Computed values

| compound | system | theory | remark | result |
|---|---|---|---|---|
| bare (110) face of molybdenum | benzaldehyde adsorbed, 1.12 nm² periodic slab model | r2SCAN+rVV10 | - | dipole moment change per cell upon adsorption (positive end outward = positive) 0.35 e Å; work function change upon adsorption -0.62 eV; zero-point energy (ZPE) contribution to the adsorption energy -0.11 eV; molar entropy of adsorption (harmonic) at 250 °C and 1 bar -222 J/(mol K) |
| gaseous WCl(NH2) | name: amidochlorotungsten | binary-encounter-Bethe (BEB) theory on Hartree-Fock orbitals with an ωB97M-V threshold | not checked against measurements; Hartree-Fock's electronic state may differ from DFT's; a ground state's spin is unsure | electron-impact ionisation rate coefficient for Maxwellian electrons at kT = 2 eV 5.6e-16 m³/s; electron-impact ionisation rate coefficient for Maxwellian electrons at kT = 3 eV 3.6e-15 m³/s; electron-impact ionisation rate coefficient for Maxwellian electrons at kT = 5 eV 2e-14 m³/s; electron-impact ionisation rate coefficient for Maxwellian electrons at kT = 10 eV 9e-14 m³/s |
| tetragonal (P42/nmc) Hf0.5Zr0.5O2 with Sr on 3.12% of the cation sites and compensating vacancies on 1.56% of the O sites | clamped to the polar phase's (111) plane at -3% biaxial strain, in its own lowest orientation, one quasi-random Zr16Hf15SrO63 cell | HSE06 on r2SCAN+rVV10 geometries | not checked against measurements; the tetragonal cell is distorted, and is tetragonal only on average | theoretical E_g (counting any defect levels) 5.4 eV |
| NMe3 adsorbed on α-cristobalite SiO2(101) with 2.4 OSiMe3 and 2.4 OH per nm² | coverage 0.61 per nm², intact | HSE06-D3//r2SCAN+rVV10 | not checked against measurements; distant slab atoms move, so it may depend on the cell's size; one of several forms of this termination | binding energy to the surface (negative if bound) -0.61 eV |
| low-density amorphous InGaZnO4 (5.24 g/cm³) | O atom (bonded to 2 In and 2 Ga; 3.19 Å from the defect) at an O vacancy (charge +2; the missing O was bonded to 1 In and 2 Ga; nearest metals Ga at 1.9 Å, Ga at 2.2 Å, In at 2.7 Å, Ga at 3.2 Å and Zn at 3.5 Å) | DFT-r2SCAN | such values missed their lab check; a learned potential made the glass | ¹⁷O C_Q 2.83 MHz; η (EFG) 0.45 |
| 2×1 reconstruction of the clean Si(001) surface | reaction S (adatom) + Si (top layer) → S (top layer) + Si (adatom) (an adatom's exchange into the top layer), 2.36 nm² simulation cell | HSE06-D3(BJ)//r2SCAN+rVV10 | not checked against measurements; a bare dimer is flat rather than buckled in some state | reaction energy ΔE 1.26 eV; reaction energy for forming the product at the most favourable site found 0.80 eV |
| SiCl3N(CH3)2 adspecies on the Si termination of tetragonal WSi2(112) | - | optB88-vdW//rev-vdW-DF2 | the same calculation in rev-vdW-DF2 missed its lab check | ΔE_ads (negative for stable adsorption) -1.05 eV; formation energy with respect to gaseous CH4, NH3, SiH4, HCl and H2 -2.27 eV |
| silicon | substitutional Se impurity neighboring H at an interstitial site (Se_{Si}–H_{i}), overall spin moment 0 μB when the defect charge is +1, 1 μB when it is 0 | DFT-HSE06 | depends on the cell's size; such values missed their lab check | lattice relaxation energy in charge state +1, starting from the relaxed structure of charge state 0 0.03 eV; Huang–Rhys S of the final charge state +1 after a vertical transition at the geometry of charge state 0 1.2; effective phonon energy ħΩ in charge state +1, along the +1/0 configuration coordinate 25 meV; lattice relaxation energy in charge state 0, starting from the relaxed structure of charge state +1 0.02 eV; Huang–Rhys S of the final charge state 0 after a vertical transition at the geometry of charge state +1 1.1; effective phonon energy ħΩ in charge state 0, along the +1/0 configuration coordinate 23 meV |